Simulation summary

r2SCAN+SOC predicts that NbPt$_3$ (space group No. 221) (uniaxial [001] strain of -0.75%) has a N(E) within ~0.2 eV of E$_F$ of 1.296 states/eV per atom, a mean Fermi velocity ⟨v$_F$⟩ of 2.362 10⁵ m/s, an energy relative to the unstrained structure of 0.503 meV atom⁻¹ and a σ (uniaxial, tension positive) of -1.398 GPa.

PBEsol gives FeAlSi$_2$ (space group No. 63) a N(E) within ~0.2 eV of E$_F$ of 0.369 states/eV per atom.

rSCAN gives NaCl-type cobalt mononitride a N(E) within ~0.2 eV of E$_F$ of 0.880 states/eV per atom, a mean Fermi velocity ⟨v$_F$⟩ of 2.390 10⁵ m/s and a highest spin magnetic moment among all atomic sites of 0.000 μ_B.

PBEsol gives RbSbV$_2$O$_6$ (space group No. 121) (under 9 GPa) a N(E) within ~0.2 eV of E$_F$ of 0.399 states/eV per atom, a near-E$_F$ spin polarization of -2.14 % and a highest spin magnetic moment among all atomic sites of 0.119 μ_B.

PBEsol predicts that Nb$_4$Ni (space group No. 69) has a N(E) within ~0.2 eV of E$_F$ of 0.981 states/eV per atom.

LDA predicts that TlCuO2 (space group P63/mmc) has a N(E) within ~0.2 eV of E$_F$ of 0.665 states/eV per atom.

optB88-vdW predicts that ordered ZnGa$_{0.5}$Al$_{0.5}$ (space group No. 51) has a N(E) within ~0.2 eV of E$_F$ of 0.297 states/eV per atom.

TM gives BaPt$_3$Cu$_2$ (space group No. 191) a N(E) within ~0.2 eV of E$_F$ of 0.487 states/eV per atom.

PBEsol gives Sc$_5$Pt$_4$Hg (space group No. 123) a N(E) within ~0.2 eV of E$_F$ of 0.633 states/eV per atom.

r2SCAN+SOC gives L21 Ni$_2$CuSn (uniaxial [110] strain of +3%) a N(E) within ~0.2 eV of E$_F$ of 0.546 states/eV per atom, a mean Fermi velocity ⟨v$_F$⟩ of 5.997 10⁵ m/s, an energy relative to the unstrained structure of 1.970 meV atom⁻¹ and a σ (uniaxial, tension positive) of 0.943 GPa.

PBEsol gives Hf$_2$Zr$_6$ON (space group No. 225) (under uniaxial strain of +1% in the [110] direction, other dimensions fixed) a N(E) within ~0.2 eV of E$_F$ of 0.778 states/eV per atom, an energy relative to the unstrained structure of 1.286 meV atom⁻¹ and a σ (uniaxial, tension positive) of 2.456 GPa.

r2SCAN gives AlNb$_4$Mo$_5$ (space group No. 123) a N(E) within ~0.2 eV of E$_F$ of 0.755 states/eV per atom.

r2SCAN predicts that RuIrCo$_4$ (space group No. 12) has a N(E) within ~0.2 eV of E$_F$ of 0.932 states/eV per atom, a near-E$_F$ spin polarization of -45.98 % and a highest spin magnetic moment among all atomic sites of 2.094 μ_B.

r2SCAN predicts that Ni$_3$Pt$_2$Ga (space group No. 65) (lattice fixed to that of Ni$_3$Cu$_2$Ga) has a N(E) within ~0.2 eV of E$_F$ of 0.769 states/eV per atom.

LDA gives PtCo$_2$Ni$_2$Al$_5$ (space group No. 160) a N(E) within ~0.2 eV of E$_F$ of 0.672 states/eV per atom.

AM05 gives Pd$_5$ZnBi (space group No. 123) (biaxially strained by +2% in the (001) plane) (remark: doubtful) a N(E) within ~0.2 eV of E$_F$ of 0.630 states/eV per atom.

r2SCAN gives Fe$_7$Al$_2$ (space group No. 164) a N(E) within ~0.2 eV of E$_F$ of 0.512 states/eV per atom, a near-E$_F$ spin polarization of -36.91 % and a highest spin magnetic moment among all atomic sites of 2.603 μ_B.

optB86b-vdW gives HgSnGePAs (space group No. 6) a N(E) within ~0.2 eV of E$_F$ of 0.081 states/eV per atom.

PBEsol predicts that CuSbAs$_2$ (space group No. 122) (biaxially strained by -1.5% in the (001) plane) has a N(E) within ~0.2 eV of E$_F$ of 0.176 states/eV per atom, an energy relative to the unstrained structure of 2.856 meV atom⁻¹ and an average in-plane stress (tensile positive) of -1.263 GPa.

PBEsol predicts that Ni$_2$CuPb (space group No. 59) (remark: doubtful: the average over energy may be far from the value at the Fermi level itself, and can even change the other way) has a N(E) within ~0.2 eV of E$_F$ of 0.559 states/eV per atom.

r2SCAN gives MnFeCoNi (space group No. 160) (biaxially strained by +3% in the (0001) plane) a N(E) within ~0.2 eV of E$_F$ of 0.773 states/eV per atom, a mean Fermi velocity ⟨v$_F$⟩ of 2.938 10⁵ m/s, a near-E$_F$ spin polarization of -55.28 % and a highest spin magnetic moment among all atomic sites of 3.226 μ_B.

HSE06 predicts that Rb$_2$Al$_2$PbSn (space group No. 99) ([110], [001] shear strain component = +2.25%) (remark: doubtful) has a N(E) within ~0.2 eV of E$_F$ of 0.125 states/eV per atom.

LDA gives ordered Ta$_{0.5}$Nb$_{1.5}$NiSi$_2$ (space group No. 8) a N(E) within ~0.2 eV of E$_F$ of 0.273 states/eV per atom.

PBEsol+SOC gives YMnCuP$_2$ (space group No. 119) (remark: not the ground state) a N(E) within ~0.2 eV of E$_F$ of 0.568 states/eV per atom, a highest spin magnetic moment among all atomic sites of 1.556 μ_B and a maximum magnitude of the site-projected orbital moment of 0.034 μ_B.